NiCoTi₂Si₂ (space group Pmn2₁, #31), (100) surface, 7.3 Å slab by MACE-MPA-0 (machine-learned potential) => γ_surf 2.54 J m-2
MgSnAs2 (space group R3m), (11-20) surface, 4.3 Å film by DFT (PBEsol) => γ_surf 0.46 J m-2
LiNa₂F₃ (space group P3̄m1, #164), (101̄0) surface, 5.5 Å slab by PET-MAD-S 1.6+D3(BJ) (machine-learned potential) => γ_surf 0.94 J m-2
zirconium germanate (space group I4₁/a, #88), (001) surface, 5.3 Å slab by WC (remark: doubtful: it includes the strain energy of another functional's geometry) => γ_surf 1.19 J m-2
α-sodium metavanadate, (001) surface, 8.4 Å slab by CHGNet 0.3.0 (machine-learned potential) => γ_surf 0.29 J m-2
SrKCO₃F (space group P6̄m2, #187), (112̄0) surface, 13.1 Å slab by r2SCAN+D3(BJ)-ATM => γ_surf 0.58 J m-2
NiPtSi₂ (space group Pmn2₁, #31), (010) surface, 10.8 Å slab by DFT (PBEsol) (remark: doubtful: it includes the strain energy of another functional's geometry) => γ_surf 2.05 J m-2
scandium aluminate perovskite (space group Pnma, #62), (001) surface, 4.9 Å slab by DFT (PBEsol) => γ_surf 1.76 J m-2
magnesium silicide (space group Fm3̄m, #225), (111) surface, 14.6 Å slab by DFT (PBE) (remark: doubtful: it includes the strain energy of another functional's geometry) => γ_surf 0.61 J m-2
α-titanium (space group P6₃/mmc, #194), (112̄0) surface, 8.8 Å slab by PET-OMat-S (machine-learned potential) => γ_surf 1.82 J m-2; vs measured: Ti (P63/mmc): mean surface energy 1.7 J/m²
NiCoSi (space group Pmn2₁, #31), (100) surface, 5.5 Å slab by DFT (PBE) => γ_surf 2.26 J m-2
alpha-lithium aluminate, (112̄0) surface, 5.6 Å slab by rigid-ion Morse (force field) => γ_surf 2.58 J m-2
zinc-blende GaN (space group F-43m), (110) surface, 11.1 Å film by PET-OMat-S (machine-learned potential) => γ_surf 1.74 J m-2
TiB (space group Pnma), (001) surface, 9.0 Å film by DFT-LDA => γ_surf 3.56 J m-2
zircon lutetium orthovanadate, (110) surface, 9.9 Å slab by DFT (PBEsol) => γ_surf 0.87 J m-2
NbVN₂ (space group Cmc2₁, #36), (110) surface, 11.8 Å slab by PET-OMat-S (machine-learned potential) => γ_surf 2.64 J m-2